Simulation summary

Within PBEsol ΔSCF on r²SCAN+rVV10 geometries, a surface Hf atom (bonded to 6 O, and to N of the adsorbate; 3.0 Å below the adsorbate-free surface's top heavy atom) beside intact adsorbed aniline on a-HfO2 (6.7 OH/nm²) (surface concentration Γ = 0.84 nm⁻²) (remark: its lab check passed, but had no case like this; one small patch, and a learned potential made the glass; less sure for a transition metal in a compound) is found to have a Hf 4f7/2 relative binding energy (substrate line set to zero) of 0.28 eV.
Within PBEsol ΔSCF on r²SCAN+rVV10 geometries, a Hf atom (in a molecule with no bond to the surface; bonded to 2 Cl and 10 C) of intact adsorbed HfCp2Cl2 on a-SiO2 (4.1 OH/nm²) (surface concentration Γ = 0.69 nm⁻²) (remark: not checked against measurements; one small patch, and a learned potential made the glass; the surface is metastable, as it has a lower form; less sure for a transition metal in a compound) is found to have a core-level Hf 4f7/2 binding-energy shift (relative to Hf bonded to 2 Cl and 10 C in gaseous HfCp2Cl2) of -0.28 eV.